Compound & Space group & Method & Electronic DOS at the Fermi energy [per eV per atom] \\
\hline
MnPdTiSe4 & Cm & r2SCAN & 0.49 \\
ZrMoSb$_4$ & Cm, no. 8 & r2SCAN & 0.069 \\